Simulation summary

r²SCAN predicts that indium bismuth nickel oxide (InBiNi2O6) (R3) (remark: doubtful: a missing or small moment may come from starting with too little spin, or none) has a min. optical phonon freq. at Γ (imag. as negative) of 119.5 1/cm. MACE-MPA-0 (machine-learned potential) predicts that strontium vanadium molybdenum oxide (Sr3VMoO7) (I4mm) has a min. optical phonon freq. at Γ (imag. as negative) of 64.74 1/cm. PET-MAD-S 1.6 (machine-learned potential) gives Ca3PF3 (Pm-3m) a min. optical phonon freq. at Γ (imag. as negative) of -144.3 1/cm. r²SCAN+rVV10 predicts that intermetallic Be2RuPt (P4/mmm) has a min. optical phonon freq. at Γ (imag. as negative) of 116.2 1/cm.